DFT results

When gaseous CrCl3⁻ (quintet, anion of: chromium trichloride) is calculated with ωB97X-D3(BJ), the smallest chromium–chlorine internuclear separation (central atom to ligand) is 2.267 Å, the longest center-to-ligand Cr–Cl distance is 2.293 Å, the narrowest Cl–Cr–Cl angle is 111 deg and the largest Cl–Cr–Cl bond angle is 137 deg.